[DFT-r2SCAN] hexagonal V4GaSnC2 (space group P-6m2, no. 187) (remark: without LO-TO splitting): highest optical phonon frequency at Γ = 670 cm⁻¹
[DFT-r2SCAN] Mg2Sn2P3As (space group C2), +2.25% biaxial strain in the (001) plane (remark: without LO-TO splitting): highest optical phonon frequency at Γ = 345 cm⁻¹
[DFT-r2SCAN] orthorhombic Sr3PdAs4 (space group Immm, no. 71), +2.4% biaxial strain in the (001) plane, other dimensions held (remark: without LO-TO splitting): highest optical phonon frequency at Γ = 214 cm⁻¹
[DFT-r2SCAN] Ca3N2 (space group C2/m) (remark: without LO-TO splitting): highest optical phonon frequency at Γ = 542 cm⁻¹
[DFT-r2SCAN] NbNi2Si3 (space group P-4m2) (remark: without LO-TO splitting): highest optical phonon frequency at Γ = 375 cm⁻¹
[EAM (force field)] tetragonal Ti2Ag (space group I4/mmm, no. 139), -1% uniaxial strain along [100] (remark: without LO-TO splitting): highest optical phonon frequency at Γ = 242 cm⁻¹
[MACE-MPA-0 (machine-learned potential)] orthorhombic AlTeS (space group Cmcm, no. 63), at 4.5 GPa (remark: without LO-TO splitting): highest optical phonon frequency at Γ = 362 cm⁻¹
[GFN1-xTB (tight binding)] trigonal TiMo3S2Se6 (space group P3m1, no. 156) (remark: doubtful: it relaxed to a cell whose proportions differ from the given one's by over 8%; without LO-TO splitting): highest optical phonon frequency at Γ = 354 cm⁻¹